DFT results

Task: estimate the r²SCAN result for Ge2Si (Imm2) (at 8 GPa) (remark: doubtful).
Answer: average electron effective mass 0.25 m₀

Task: estimate the LDA result for a sheet of PbSnO2.
Answer: average electron effective mass 1.08 m₀

Q: What does LDA give for BaCa2Sb2 (P-3m1)?
A: The average electron effective mass is 0.48 m₀.

Task: estimate the r²SCAN result for AlBN2 (Pmm2) (at 6 GPa).
Answer: average electron effective mass 0.62 m₀

Q: What does r²SCAN+D3(BJ) give for Al2AsP (P3m1)?
A: The average electron effective mass is 0.37 m₀.

Q: What does r²SCAN give for AlAs2Ga2Sb (Cm) (+2% biaxial strain in the (001) plane)?
A: The average electron effective mass is 0.06 m₀.

Q: What does PBE give for MoN2O2Ti (C2/m) (-0.5% biaxial strain in the (010) plane)?
A: The average electron effective mass is 0.99 m₀.

Q: What does PBE give for AgHSeSr (P4/nmm)?
A: The average electron effective mass is 0.19 m₀.